Computed values

H at an interstitial site in amorphous In-Zn oxide (In:Zn = 1:2 at. ratio); DD-PBE0 (remark: a learned potential made the glass; not checked against measurements; only 5 of 28 sites gave a value; in r2SCAN it would probably ionise first at some sites; a larger cell would probably lower r2SCAN's barrier at most sites); site-to-site standard deviation of the minimum single-hop barrier from metal-bound H to a hydroxyl, q = -1: 0.14 eV
a free-standing (110) film of 4 cation layers cut from rutile (P42/mnm) GeO2, in-plane lattice relaxed, with areas as cut, bare; one-shot HSE06 on r2SCAN+rVV10 orbitals and geometries (remark: not checked against measurements); γ_surf (mean of both faces): 0.96 J m-2; energy relative to bulk rutile (P42/mnm): 268.6 meV per cation
Lu2Ni3Si5 (space group Ibam), after r2SCAN structural relaxation, unit cell with c < a < b; r2SCAN + Boltzmann transport with a constant mean free path (remark: this method missed its lab check); single-band carrier concentration at 295 K from the absolute value of the mean R_H: 0.757 ×10²² cm⁻³; Hall mobility at 295 K normalized to a 1 nm mean free path: 3.57 cm²/(V s)
NH decomposition (NH* → H* + N*) over F-modified Rh(111) with 13.9 F adatoms per nm², 1.01 nm² of surface per periodic cell; rev-vdW-DF2 (remark: this method missed its lab check on clean surfaces' barriers; an adsorbed atom has sunk below the surface); E_a,rev (from separately adsorbed products): 0.77 eV
the gas-phase ion-pair formation e⁻ + AlMe(NMe2)2 → Al(NMe2)2⁺ + CH3⁻ + e⁻; ωB97M-V//ωB97X-D3(BJ) (remark: not checked against measurements); 0 K thermochemical threshold energy: 9.83 eV
one Ni adatom on a bare (010)-oriented NiSi surface (Pnma cell with its shortest axis along b); transition-state theory on RPBE with r2SCAN+rVV10's prefactor (remark: the same calculation in r2SCAN+rVV10 missed its lab check on barriers; the thin slab distorts; the surface is metastable, as it has a lower form); Γ_hop per path in the second easiest direction at 25 °C: 6.4e-22 s⁻¹; Γ_hop per path in the second easiest direction at 100 °C: 4.5e-15 s⁻¹; Γ_hop per path in the second easiest direction at 250 °C: 2.9e-07 s⁻¹; Γ_hop per path in the second easiest direction at 400 °C: 0.0062 s⁻¹
the gas-phase dissociation GaMe3(CO) → GaMe3 + CO; B2GP-PLYP-D3(BJ)//ωB97X-D3(BJ) (remark: not checked against measurements); bond dissociation energy at 0 K: 0.19 eV
RuHF⁺ + F + 2e⁻ channel in electron ionization of gaseous RuHF2; ωB97M-V//ωB97X-D3(BJ) (remark: not checked against measurements); 0 K thermochemical threshold energy: 13.69 eV
ethylenediamine adsorbed on bare Cu(111), adsorbed without dissociation, 1.14/nm²; vdW-DF2 (remark: the same calculation in r2SCAN+rVV10 missed its lab check); E_ad (negative values indicate attraction to the surface): -0.80 eV
gaseous Sc(C5Me5)2(CH2SiMe3) (CH2SiMe3 has SMILES C[Si](C)(C)[CH2-]), from the crystal with space group P21/c, 4 formula units per primitive cell; rev-vdW-DF2; dipole moment μ: 2.98 D; average length of the Sc–C bonds: 2.488 angstrom
gas-phase reaction AlH2Cp → AlHCp + H; ωB97M-V//PBE0-D3(BJ) (remark: not checked against measurements); reaction enthalpy at 298 K: 337.8 kJ mol⁻¹
reaction RhF6(g) + 4 [Al(CH3)2Cl]2(g) + 9/2 H2(g) → RhAl(s) + 4 Al(CH3)Cl2(g) + 3 Al(CH3)F2(g) + 9 CH4(g); optB88-vdW//rev-vdW-DF2 (remark: this method missed its lab check, putting depositions too far uphill); electronic contribution to the reaction energy: -17.36 eV; Gibbs free energy of reaction at 200 °C and 1 bar partial pressure of each gas: -21.40 eV; Gibbs free energy of reaction at 300 °C and 1 bar partial pressure of each gas: -22.32 eV; Gibbs free energy of reaction at 400 °C and 1 bar partial pressure of each gas: -23.21 eV
zinc-blende SiGe (space group F-43m), interstitial Fe atom, ordered alloy, total magnetic moment 3 μB for q = +1 and 2 μB for q = 0; HISS + one-dimensional multiphonon theory with HSE06 coupling (remark: other routes probably dominate; such values missed their lab check badly, and real capture can be far faster); direct nonradiative multiphonon electron capture cross section at T = 300 K, initial charge state +1: 1.1e-14 cm²
amorphous In-Ga oxide (In:Ga = 3:1), O atom (neighbours Ga at 1.91 Å (which has 4 O), Ga at 1.98 Å (4 O), In at 2.23 Å (5 O), In at 2.27 Å (5 O)), defect-free, quenched sample 1, 1 eV broadening, energy scale calibrated to ZnO's measured peak; LAK with a full core hole on r2SCAN geometries (remark: not checked against measurements; a learned potential made the glass); O K-edge absorption cross section at the 1st of 2 peaks: 1.19 Mb; O K-edge XAS intensity at the top of peak 2 of 2 (as a cross section): 0.82 Mb
B on In's site in free-standing monolayer InSe; r2SCAN+rVV10 (remark: such values missed their lab check); E(2+/+) - E_VBM: -0.54 eV; E_CBM - E(2+/+): 2.61 eV; ε(+2/+1) − E_vac: -6.81 eV; E(+/0) - E_VBM: -0.10 eV; E_CBM - E(+/0): 2.17 eV; ε(+1/0) − E_vac: -6.37 eV
Ir(111), with a quarter layer of O in fcc hollows (2×2), C atom (in C2H5; bonded to 2 H and C, and to Ir of the surface) of reacted GaEt3 (split into C2H5Ga (on Ir and O), C2H5 (on O) and C2H5 (on Ir)), coverage 0.98 per nm²; r2SCAN+rVV10 (remark: other products may be lower); internuclear distance of the carbon-hydrogen bond: 1.09 angstrom; d(C–C): 1.51 angstrom; d(C–Ir_surf): 2.13 angstrom; vertical distance above the highest heavy atom of the adsorbate-free surface: 1.0 angstrom
peroxo species hosting self-trapped holes (charge state +2) in the amorphous phase of In2O3, on atoms up to a few Å from an O site at the VB top, whose original bonds to In measured 2.14, 2.21, 2.31 and 2.31 Å; DD-PBE0 (remark: a learned potential made the glass; not checked against measurements, and a related check on crystals missed; a single hole may be bound too weakly; one site in one model); U_eff: -0.36 eV
dissociative attachment of a free electron to CFI (gas phase, products CF⁻ and I); PBE0-D3(BJ)//ωB97X-D3(BJ) (remark: not checked against measurements); 0 K thermochemical threshold energy: 1.45 eV
a-GaZnO (Ga:Zn = 1:1), O atom (neighbours Ga at 1.85 Å (which has 3 O), Ga at 1.89 Å (4 O), Zn at 1.93 Å (4 O); 3.13 Å from the defect) at an O vacancy (charge +1; the missing O was bonded to 2 Ga and 1 Zn; nearest metals Ga at 1.9 Å, Ga at 1.9 Å, Ga at 3.5 Å, Ga at 3.6 Å and Zn at 3.6 Å); r2SCAN (remark: a learned potential made the glass; the structure isn't a minimum in HSE06; this form is never the stable one in HSE06); local s spin magnetization inside the PAW sphere: 0.005 electrons; atomic p spin population (PAW sphere): 0.059 electrons
Mo2N (space group I4_1/amd), interstitial Al atom; RPBE on r2SCAN geometries (remark: not checked against measurements; the host's order may not be its lowest; the perfect host can distort, which makes this less sure; the ideal crystal is unstable in this method; a lower, rearranged form of the interstitial may be missing; a lower, disordered structure isn't counted; it pushes an atom of N off its site); dissolution energy of Al, referenced to bulk Al: 4.65 eV
reaction Al(CH3CH(CH2)CH3)* → Al* + CH3CH(CH2)CH3* on Al/Ni-terminated NiAl(110); harmonic transition-state theory on RPBE//rev-vdW-DF2 (remark: the saddle has no imaginary mode on a rigid slab); log10 k_fwd (s⁻¹) at 200 °C: -7.5; log10 k_fwd (s⁻¹) at 300 °C: -4.1; log10 k_fwd (s⁻¹) at 400 °C: -1.7; log10 of the backward rate constant in site⁻¹ s⁻¹ at 300 °C and unit coverages: 10.2
Cu2O(100) with 5.6 bridging OH per nm² (a model of copper's native oxide), reaction O-H* + HfCl4 → O-HfCl3* + HCl at a full inhibitor layer of acetic acid (bound by AcOH + OH* → C2H3O2* + H2O; 5.6 per nm²), less one molecule per cell,, 1.43 nm² cell; optB88-vdW//r2SCAN+rVV10 (remark: not checked against measurements; an unconfirmed saddle); E_TS − E(separated reactants): -0.30 eV; activation energy from the adsorbed state: 1.31 eV; change in transition-state energy due to the inhibitor (inhibited − uninhibited, most favorable site on each): 0.38 eV
an isolated pair of neutral Ne and Sn atoms, lowest electronic state found, relative to the separate atoms; scalar-relativistic ωB97M-V (remark: not checked against measurements); pair potential V(r) at r = 1.1 Å: 55.80 eV; pair potential V(r) at r = 1.2 Å: 35.00 eV; pair potential V(r) at r = 1.3 Å: 22.14 eV; pair potential V(r) at r = 1.4 Å: 14.17 eV; pair potential V(r) at r = 1.5 Å: 9.184 eV; pair potential V(r) at r = 1.6 Å: 6.028 eV
HfOF2 in amorphous form, reaction HfCl2* + F* + HCl(g) → HfCl3* + HF(g) at a top Hf atom (originally bonded to 6 F), simulation cell with a 1.39 nm² cross-section parallel to the surface; ωB97M-V//r2SCAN+rVV10 (remark: not checked against measurements; one site of one small amorphous model); energy of reaction for ligand uptake: 0.29 eV